[r2SCAN+rVV10] low-cristobalite SiO2(101) (single-silanol coverage: 4.9 nm⁻²), band of the symmetric C-H stretch of CH3 bonded to O (3 modes per cell) at the reacting site before the step O-Hf(OMe)3* + H2O → O-Hf(OH)(OMe)2* + MeOH (earlier: Hf(OMe)4 monomer binds at O-H and loses OMe as MeOH), 1.6 nm² surface cell (remark: such values missed their lab check in r2SCAN+rVV10): harmonic wavenumber (intensity-weighted mean) = 2987 cm-1, anharmonic wavenumber (Morse estimate) = 2855 cm-1, harmonic wavenumber with D in place of H = 2138 cm-1